DFT results

Experimentally, Ti3La4O12 (R-3) has a = 5.551, c = 26.178 Å (12R). According to DFT-r2SCAN, rhombohedral Ti3La4O12 (space group R-3) has a lattice constant a of 5.562 Å, a lattice constant c of 26.21 Å, a density of 6.321 g/cm³, a mean distance to the nearest neighbour of 2.020 Å, a shortest distance from Ti to its first shell of neighbours of 1.862 Å and a longest distance from Ti to its first shell of neighbours of 2.100 Å.
According to r2SCAN+D3(BJ), CH2ClF (space group P21) (at 1 GPa) (remark: without LO-TO splitting) has a top optical phonon of 3213 cm-1.
At the HSE12 level, cubic BiInY6CO (space group F-43m) shows a bulk modulus of 84 GPa.
According to DFT-PBEsol, tetragonal PbNi2Pt (space group I-4m2) (lattice parameters set to PtNi2Ga values) has a net moment of 0.00 μB/atom.
At the DFT-r2SCAN level, spinel Ni2GeO4 ((001) in-plane biaxial strain of -2%) shows a lowest optical phonon at the zone centre (negative if imaginary) of 164.5 cm⁻¹.
At the DFT-r2SCAN level, LaCuZnGe2 (space group I-4m2) shows an energy of formation of -0.56 eV/atom.
According to revTPSS, Na2CaHfTe4 (space group P2/m) (remark: doubtful: it includes the strain energy of another functional's geometry) has an energy of formation of -1.12 eV/atom.
According to DFT-PBEsol, ScInN2 (space group R3m) (-0.75% uniaxial strain along [0001]) has an energy relative to the unstrained cell of 0.517 meV/atom and a uniaxial stress, positive in tension of -1.341 GPa.